Calculated properties

(001) facet of SnF$_{4}$, reaction Sn* + 4 F* + 4 C2H6(g) → Sn vacancy + Sn(C2H5)4(g) + 4 HF(g) at a top Sn atom (originally bonded to 6 F), 1.65 nm² surface cell by r2SCAN+rVV10 (remark: this method missed its lab check on which materials etch) -> overall reaction energy per atom removed 8.05 eV
WSe$_{2}$ (tungsten selenide), selenium recoil atom, polytype 2H, knock-on atom with 3 bonds to W, 150-atom box at 0 K, r2SCAN+rVV10 cell parameters, knock-on direction roughly 3° from [10-10] and 65° away from heading toward a bonded neighbor, W atom 3.9 Å ahead lying 1.5 Å off the launch axis by r2SCAN molecular dynamics -> peak displacement of the struck atom (6.91 eV recoil) 1.36 Å, peak displacement of the struck atom (9.95 eV recoil) 1.74 Å, peak displacement of the struck atom (11.9 eV recoil) 2.05 Å, peak displacement of the struck atom (14.3 eV recoil) 2.44 Å, peak displacement of the struck atom (17.2 eV recoil) 2.82 Å, peak displacement of the struck atom (20.6 eV recoil) 3.21 Å
Si$_{2}$N$_{2}$O in the amorphous state, reaction Si-O + H2S → Si-SH + H-O of one molecule with one Si-O bond, attack on Si bonded to 1 O and 3 N, cleaving one typical 1.61 Å bond to O that bridges 2 Si at 163° by r2SCAN+rVV10 (remark: this method missed its lab check on reaction energies; a learned potential made the glass; other bonds change too) -> Δ$_{r}$G at 25 °C and gas partial pressures of 1 bar each 3.47 eV, Δ$_{r}$G at 400 °C and gas partial pressures of 1 bar each 4.13 eV, Δ$_{r}$G at 900 °C and gas partial pressures of 1 bar each 4.97 eV
aqueous cleavage of the Ge-S bond of Ge(OH)3-SGeH3 (a cluster model of sulfur-passivated germanium) by HF, 3 additional explicit H₂O, etchant at 1 mol L⁻¹, associative reaction path by PBE0-D3(BJ)/SMD//B3LYP-D4 (remark: this method missed its lab check; no saddle was found, so a constrained structure stands in for it) -> Gibbs energy ΔG of the Ge–S bond-breaking transition state TS3 at 25 °C referenced to infinitely separated reactants 66.0 kJ mol⁻¹
hydroxyl-terminated MgO(111) with 13.1 bridging OH groups per square nanometer, C atom (bonded to 3 H and Ga; one of 3 alike) of intact adsorbed GaMe3, surface concentration Γ = 1.09 nm⁻² by PBEsol ΔSCF on r2SCAN+rVV10 geometries (remark: not checked against measurements) -> C 1s binding energy shift with respect to C bound to 3 H and one Ga in gaseous trimethylgallium -2.74 eV
tetragonal P42/nmc phase of Hf$_{0.5}$Zr$_{0.5}$O$_{2}$ with Sr on 3.12% of the cation sublattice, 1.56% of O sites vacant for charge compensation and a further 1.56% vacant without compensation, fully relaxed, single Zr$_{16}$Hf$_{15}$SrO$_{62}$ SQS by LDA (remark: not checked against measurements; the tetragonal cell is distorted, and is tetragonal only on average) -> pseudocubic short-axis length 5.045 Å, intermediate pseudocubic lattice constant 5.051 Å, longest edge of the pseudocubic cell 5.093 Å
β-Si$_{3}$N$_{4}$, interstitial Ir, charge -2, spin 1/2, about C3h symmetry, nucleus: Ir with 3 Si at 2.45 Å and 3 N at 2.57 Å, part of the defect and with the most spin by DD-PBE0 on HSE06 geometries (remark: transition-metal guests' couplings missed their lab check; this charge is never the stable one; much of the isotropic part may be the PAW potential's error; the PAW potential made test molecules' isotropic parts too large; the orbital term is left out, and may be large; the isotropic part lacks core polarization) -> ¹⁹³Ir isotropic hyperfine coupling constant A$_{iso}$ 2088 MHz
aqueous cleavage of the Si-O bond of Si(CH3)2-O in the ring Si(CH3)2O(SiH2O) (a cluster model of a low-k organosilicate) by acid hydrolysis with H3O⁺, 3 additional explicit H₂O, etchant at 1 mol L⁻¹, associative reaction path by ωB97M-V/SMD//B3LYP-D4 (remark: this method missed its lab check; probably too high, as the hydronium must stay beside the bond) -> activation free energy at 25 °C (largest rise from the reactants or any earlier minimum) 47.8 kJ mol⁻¹, lg(k/s⁻¹) per bond from Eyring theory at 25 °C and c(etchant) = 1 mol/L 4.4, Eyring log(k$_{2}$/M⁻¹ s⁻¹) per bond at 25 °C and infinite dilution 4.4
cubic BN (space group F-43m), interstitial H neighboring a Be dopant on a B site, defect charge -1, electron spin 1/2, point symmetry close to C_3v by PBEsol on HSE06 geometries (remark: this charge is never the stable one) -> net unpaired spin on all boron atoms combined 0.20 electrons, net unpaired spin on all beryllium atoms combined 0.01 electrons, net unpaired spin on all hydrogen atoms combined 0.41 electrons, net unpaired spin on all nitrogen atoms combined 0.38 electrons
HfZrO4 (space group Pc), La on Hf's site next to a vacancy of O, polar orthorhombic phase, Hf and Zr in alternate (001) planes, charge 0, spin 1/2, on the O site with 2 Hf and 1 Zr at a mean 2.11 Å, about C1 symmetry, nucleus: Zr with 6 O at 2.04 to 2.23 Å, with the most spin by DD-PBE0 on HSE06 geometries (remark: the isotropic part lacks core polarization) -> axial hyperfine parameter b of ⁹¹Zr (defined by A∥ = a + 2b) -14.9 MHz
Si(111):H (1 H per top Si), etch step (*Si)2SiBr2 → the surface without it + SiBr2(g) (SiBr2 leaving; once the site has reacted with 1 HBr), 1.15 nm² surface cell by HSE06-D3(BJ)//r2SCAN+rVV10 (remark: not checked against measurements) -> reaction energy to the adsorbed products, before desorption 2.59 eV
a-SiO$_{2}$ with free OH groups (restructured, HCl uptake of 4.1 molecules nm⁻²), removal of one surface atom as SiCl4(g), 1.45 nm² surface cell by RPBE//r2SCAN+rVV10 (remark: not checked against measurements; a rebuilt layer, which a real surface needn't reach; an upper bound; one patch of a glass that a learned potential made) -> energy of removal at the most favourable site found, using surface ligands where any are needed 0.20 eV
H-saturated diamond(100)-(2×1) (one H per dimer atom) bearing 1.0 adsorbed HCl per nm², 1.01 nm² surface cell by r2SCAN+rVV10 (remark: a rebuilt layer, which a real surface needn't reach; this method missed its lab check on level shifts) -> ΔV$_{vac}$ relative to the unmodified surface, referenced to the bulk-like potential in the slab interior 0.36 eV
wurtzite AlN, Ca dopant on an Al site neighboring a B dopant on an Al site, charge -1, atom: Ca with 5 N at 2.20 to 2.77 Å, part of the defect by r2SCAN ΔSCF (remark: such values missed their lab check, which had only other elements) -> Ca 2p binding energy minus that of calcium substituting for aluminum in charge state -1 0.25 eV, initial-state term of ΔE$_{B}$(Ca 2p) (reference: Ca on the Al site, defect charge -1) 0.26 eV, Ca 2p XPS shift due to final-state effects (referenced to calcium substituting for aluminum in the -1 charge state) -0.01 eV
4H-SiC, Sc dopant on a Si site neighboring a Be dopant on a Si site, 4H polytype, charge -1, on the Si site with 4 C at 1.88 to 1.89 Å, atom: C with 1 Be at 1.77 Å, 2 Si at 1.87 to 1.88 Å and 1 Sc at 2.21 Å, 1.8 Å from the defect by HSE06 ΔSCF on r2SCAN geometries (remark: such values missed their lab check; HSE06 may give another structure) -> C 1s XPS chemical shift vs. the equivalent site in the defect-free crystal -0.46 eV, C 1s BE shift referenced to the mean over C sites in the pristine host -0.49 eV
orthorhombic NiSi (nickel silicide) (space group Pnma), randomly distributed substitutional Zr on Si sites, Si-site fraction 6%, overall site fraction 3.1/100 by GGA-PBEsol (remark: many defects may have changed form on relaxing) -> typical Zr–Zr nearest-neighbor distance 4.38 Å, typical interatomic distance from zirconium to the closest silicon atom 2.76 Å, typical interatomic distance from zirconium to the closest nickel atom 2.48 Å, typical Si–Si nearest-neighbor distance 2.64 Å, typical interatomic distance from silicon to the closest nickel atom 2.27 Å, typical Ni–Ni nearest-neighbor distance 2.60 Å
diffusion of the pair of substitutional Ag and a vacancy on Al sites along the Σ5 (210)[001] symmetric tilt grain boundary in L12 Al3Sc by RPBE (remark: not checked against measurements) -> ΔE$_{seg}$ (reference: same defect in bulk Al$_{3}$Sc, negative = segregation favored) -1.26 eV
Zn$_{2}$SnO$_{4}$ (P$_{4122}$), with 3.12% of O replaced by H (1.5 × 10^21 cm^-3), neutral dopants in a periodic cell, adjacent to 3 Zn and 1 Sn, pure-host r2SCAN lattice, point group 1 at the site, spin-orbit coupling excluded by r²SCAN (remark: not checked against measurements; the Fermi level is uncertain) -> Fermi energy measured from the bottom of the conduction band 1.068 eV
gaseous Mo(CH3N(CH3)NH)Cp(CO)2 by ωB97X-D3(BJ) -> dipole moment 4.00 D
NO adsorbed on Ru(0001) precovered with 1.3 cod per nm², 1.59 nm² cell, cod: 1,5-cyclooctadiene by r2SCAN+rVV10//rev-vdW-DF2 (remark: the same calculation in rev-vdW-DF2 missed its lab check on clean surfaces) -> adsorption energy E$_{ads}$ (negative = bound) -3.03 eV
a parallel bilayer of H-WTe2 sliding from AbA BcB to AbA CaC stacking, sites lettered from the bottom, anions in capitals by LDA (remark: not checked against measurements) -> monolayer 2D elastic constant C11 101.7 N/m, monolayer 2D elastic constant C12 15.6 N/m
orthorhombic ZrO$_{2}$ (zirconium oxide) (space group Pca2$_{1}$), polar orthorhombic phase (b < c < a), tension in the [010] direction, other stresses zero by GGA-PBEsol (remark: the same calculation in r2SCAN missed its lab check) -> ideal tensile strength σ$_{ideal}$ at the first Cauchy stress maximum 36.7 GPa
the reaction CHCN* → CH* + CN* on Co/Si-terminated CoSi2(110) by optB88-vdW//rev-vdW-DF2 (remark: the same calculation in rev-vdW-DF2 missed its lab check; the barrier may be too low, as DFT didn't follow the whole path) -> E$_{a}$ from the adsorbed reactant 1.19 eV
freestanding HfO$_{2}$ membrane with (100) faces and 6 cation layers, derived from the polar oIII polymorph (Pca2_1), Ps ∥ c, clean 1×2 surface supercell, 1 Ta_Hf and 1 N_O per 51 Å² cell, placed in the surface cation layer by one-shot HSE06 on r2SCAN+rVV10 orbitals and geometries (remark: the same calculation in r2SCAN+rVV10 missed its lab check; the doped film is only metastable with the dopants in the middle) -> Ta dopant segregation energy from the center of the film (negative favors segregation) -0.672 eV per Ta